| compound | space group | system | method | remark | result |
|---|---|---|---|---|---|
| amorphous indium gallium zinc oxide with an atomic ratio of In:Ga:Zn = 2:1:2 | - | O atom (bonded to 2 Ga and 2 Zn; 3.40 Å from the defect) at interstitial H (charge -1; as H on metal; nearest metals Zn at 1.8 Å, In at 1.8 Å, Zn at 3.0 Å, Ga at 3.0 Å and In at 3.0 Å) | DFT-r2SCAN | not checked against measurements; a learned potential made the glass; usually not the lowest form at this charge; includes a lasting rearrangement of the glass; without the cell's charged background, about 0.2 eV higher per unit of positive charge; with the core hole its sign may differ | initial-state oxygen 1s core-electron binding energy minus its mean value in the film without defects 0.73 eV; O 1s binding energy shift in the initial-state approximation, relative to the same atom without the defect 0.15 eV |
| gas-phase dissociative ionization e⁻ + ReO3Me → ReO2Me⁺ + O + 2 e⁻ | - | - | CCSD(T)//ωB97X-D3(BJ) | not checked against measurements | thermochemical threshold at 0 K 15.49 eV |
| polar orthorhombic Pca2₁ Hf₀.₅Zr₀.₅O₂ with La on an Hf site paired with a vacant O site at the 180° domain wall on (010) | - | Pbca-like wall with tetragonal mode reversed and polar layers in registry, layered cation order along c, q = +1, defect pair at (0, 0, 0) and (0.25, -0.25, 0.25) in the nonpolar parent cell, 3-fold coordinated O site, one pair per 53 Å² of wall, wall motion with O passing through the cation plane | r2SCAN+rVV10 | not checked against measurements; the defect's form is only metastable; uncorrected for its images' field, which can attract the wall | domain-wall step barrier through the defect, easier direction 0.712 eV; activation energy of the single wall step that crosses the defect, taken in the harder direction 0.910 eV; Ea for domain-wall motion past the defect (overall, easy direction) 0.922 eV; overall migration barrier of the domain wall past the defect in the harder direction 0.992 eV |
| N at the Σ7 (321)[-111] symmetric tilt grain boundary in fcc Ir | - | one solute atom per 0.83 nm² | DFT-r2SCAN | this method missed its lab check | segregation energy from interstitial solution in bulk iridium to the energetically most favourable site (negative if bound) -1.08 eV |
| a-HfO₂ with a surface OH coverage of 6.7 per nm² | - | tetrakis(dimethylamido)hafnium adsorbed on a full inhibitor layer of butanethiol (bound by BuSH + OH* → C4H9S* + H2O; 3.3 per nm²), less one molecule per cell,, 1.19 nm² periodic slab, gas held at 10 Pa | transition-state theory on HSE06-D3(BJ)//r2SCAN+rVV10 | not checked against measurements; one patch of a glass that a learned potential made; with estimated vibrations | log10 θ_mol,eq (fractional, non-reactive) at 250 °C -10.3 |
| electron ionization of gaseous ZnF(NH₂) with neutral loss of ZnF to leave NH₂⁺ and 2 free electrons | - | - | PBE0-D3(BJ)//ωB97X-D3(BJ) | not checked against measurements | thermochemical threshold at 0 K 14.48 eV |
| the gas-phase reaction NH2CH2CH2NH2 → CH2CHNH2 + NH3 | - | - | r2SCAN-D4//PBE0-D3(BJ) | the same calculation in ωB97M-V missed its lab check on main-group barriers | ΔH‡_298 (single step) 286.2 kJ mol⁻¹ |
| tungsten | Im-3m | W vacancy at the 1/2⟨111⟩ 71° mixed dislocation, dislocation with b = 1/2⟨111⟩ lying along ⟨111⟩ in the (110) slip plane, defect–image distance 8.2 Å along the line | RPBE on PBEsol geometries | the same calculation in r2SCAN missed its lab check | binding energy to the dislocation (positive = attractive) 1.93 eV |
| hydrogen-passivated silicon (110) surface outside the reaction site | - | reaction GeH3Cl(g) → GeH3* + Cl* (dissociative adsorption) at two bonded surface atoms (bare Si and bare Si), surface supercell of 1.25 nm² | transition-state theory on HSE06-D3(BJ)//r2SCAN+rVV10 with a CCSD(T) cluster correction | r2SCAN+rVV10 missed its lab check on barriers | log k (base 10, s⁻¹) referenced to the adsorbed state, T = 800 °C 11.5; log k (base 10, s⁻¹) referenced to the adsorbed state, T = 1000 °C 11.6 |
| clean TiN(100) | - | reaction [C2H2N3]* + MoO2Cl2 → Cl* + [C2H2N3]MoO2Cl* at a full inhibitor layer of 1,2,4-triazole (bound by triazole → C2H2N3* + ½ H2; 5.6 per nm²), less one molecule per cell,, 1.78 nm² periodic slab, gas held at 10 Pa | transition-state theory on rev-vdW-DF2//r2SCAN+rVV10 | not checked against measurements; in the adsorbed product the ligand only bridges to the surface; the product can fall back, so it assumes a further step that takes 1 s; with estimated vibrations | log10 of the net turnover frequency in s⁻¹ at 250 °C, neglecting competing reactions -0.8; log10 of the net turnover frequency in s⁻¹ at 400 °C, neglecting competing reactions -1.1; log10 of the net turnover frequency in s⁻¹ at 550 °C, neglecting competing reactions -2.6 |
| hydroxylated (-111) surface of monoclinic ZrO₂ with 4.5 bridging OH groups per nm² | - | N atom (in C4H12NSi; bonded to 2 C and Si, and to Zr of the surface) of the adsorbed product of the step O-H* + SiH2(NEt2)2 → O-SiH2(NEt2)* + HNEt2, adsorption density 0.75 nm⁻² | r2SCAN on r2SCAN+rVV10 geometries | the product may have lower forms | ground-state Bader charge of N -1.52 e; q_Bader(N) with the core hole (hole charge included) -1.32 e; ΔN_Bader of the adsorbate (core-hole state minus ground state, overestimates charge transfer) 0.17 |
| amorphous HfOF2 | - | reaction Hf* + F* + CH4(g) → Hf(CH3)* + HF(g) at a top Hf atom (originally bonded to 6 F), 1.39 nm² cell | RPBE//r2SCAN+rVV10 | not checked against measurements; one site of one small amorphous model | energy of reaction for ligand uptake 2.39 eV |
| intermediate in the aqueous cleavage of the Si-C bond of Si(OH)3-CH3 (a cluster model of a low-k organosilicate) by acid hydrolysis with H3O⁺ | - | 3 further explicit waters, etchant at 1 mol/L, dissociative path; at this point: with the bond broken and nothing in its place | ωB97M-V/SMD//B3LYP-D4 | - | Wiberg bond index of the Si–C bond to the leaving group 0.03; IAO charge on the central Si atom 1.99 e; q_IAO(leaving C) -0.66 e |
| SiH2Cl2 adsorbed on hydroxylated wurtzite ZnO(10-10), with 3.0 terminal OH, 3.0 bridging OH and 3.0 H2O per nm² | - | coverage 0.75 per nm², reacted: split into SiOH3Cl (with OH from the surface, unbound) and Cl (on Zn), 1 Si-Cl bond opened | r2SCAN+rVV10 | not checked against measurements; other products may be lower | ΔE_ads, reactive, from the gas phase (exothermic < 0) -1.69 eV |
| Al₂O₃ on In₀.₅Ga₀.₅As(001) (As-term.) | - | As atom (bonded to 1 H at 1.51 Å, 1 Al at 2.44 Å, 1 Ga at 2.53 Å and 1 In at 2.65 Å; bonded to the added H; 1.4 Å into the In0.5Ga0.5As from the interface) at a regular As-As bond with added H (charge +1; 1.4 Å into the In0.5Ga0.5As from the interface) in a stack | r2SCAN ΔSCF on HSE06 geometries | atoms' shifts narrowly missed their lab check; one small model of the interface; the alloy is an ordered stand-in | As 3d core-level shift (CLS) referenced to the same atom in the defect-free cell 0.53 eV |
| a-SiO₂ with a surface OH coverage of 4.1 per nm² | - | Mo(C6H6)2 adsorbed, 1.45 nm² periodic slab, gas held at 10 Pa | transition-state theory on ωB97M-V//r2SCAN+rVV10 | not checked against measurements; a structure isn't fully relaxed; one patch of a glass that a learned potential made; the slab has a lower form | log10 θ_mol,eq (fractional, non-reactive) at 250 °C -2.9 |
| (3-aminopropyl)triethoxysilane adsorbed on amorphous Si3N4 with 4.3 NH2 and 4.3 NH per nm² | - | molecularly adsorbed at 0.43 per nm² | r2SCAN+rVV10 | one small patch, and a learned potential made the glass; the surface is metastable, as it has a lower form; a bond of the surface opens | shortest N-Si bond length between adsorbate and surface 1.90 angstrom; shortest N-H···N hydrogen bond length, from the adsorbate's H to the acceptor 1.94 angstrom; largest Δr(C–N) upon adsorption 0.036 angstrom; largest Δr(N–H) upon adsorption 0.025 angstrom; largest Δr(C–H) upon adsorption -0.010 angstrom |
| disilicon dinitride oxide | Cmc2₁ | Bi substituting for Si (Bi(Si)) | DD-RSH-CAM | this method missed its lab check on levels | 0–0 transition energy for electron capture starting from charge state 0 4.53 eV; Franck–Condon shift for electron capture at charge 0 1.21 eV; average phonon energy ⟨ħω⟩ for electron trapping at a defect of charge 0 81 meV; classical activation energy for non-radiative electron capture by a centre of charge 0 2.27 eV; luminescence band maximum for radiative capture of an electron by the defect with charge 0 3.32 eV; free-to-bound emission linewidth at room temperature (electron capture in charge state 0) 0.77 eV |
| (O₂)_i in a-InGaZnO₄ | - | void-adjacent site where it sits as triplet O₂ in charge state 0, neither O bonded to a metal | DFT-r2SCAN | a learned potential made the glass; not checked against measurements, and a related check on crystals missed; one site in one model; includes a lasting rearrangement of the glass | effective Hubbard correlation energy U of the defect 0.65 eV |
| reaction CH₂CHCHCH₂* + O* → CH₂CHCHCH* + OH* on the Ru(10-15) surface | - | - | RPBE//rev-vdW-DF2 | - | ΔE‡ from the separately adsorbed reactants 2.22 eV |
| Cd at the fcc Al Σ7 (321)[-111] symmetric tilt GB | - | substitutional at the most open Al site, one solute per 1.19 nm² | DFT-r2SCAN | this method missed its lab check | segregation energy relative to a substitutional site in bulk Al (negative = favorable segregation) -0.44 eV |
| O vacancy in amorphous Ga–Zn–O with a cation ratio Ga:Zn of 1:5 | - | structure 1, 150 atoms per cell, EF = EC, μ = ½E(O₂) | DFT-r2SCAN | a learned potential made the glass; not checked against measurements | lowest defect formation energy over all sites, charge state 0 3.03 eV |
| amorphous indium gallium zinc oxide with an atomic ratio of In:Ga:Zn = 1:1:2 | - | O atom (bonded to 1 In and 3 Zn; 3.86 Å from the defect) at interstitial H (charge +1; as a hydroxyl; nearest metals Zn at 2.2 Å, Zn at 2.5 Å, In at 2.6 Å, In at 2.8 Å and In at 2.8 Å) | LAK on r2SCAN geometries | such values missed their lab check; a learned potential made the glass | oxygen-17 quadrupolar coupling C_Q -2.48 MHz |
| bond-breaking step that turns adsorbed CH₂N into adsorbed HCN plus hydrogen adatom on Al/Ni-terminated NiAl(110) | - | - | rev-vdW-DF2 | - | breaking C-H bond distance at the TS 1.49 angstrom; magnitude of the imaginary frequency at the transition state in the rigid-slab approximation 763 1/cm; net Bader charge of the adsorbate at the transition state -1.69 e; zero-point vibrational energy correction to the forward reaction barrier -0.17 eV |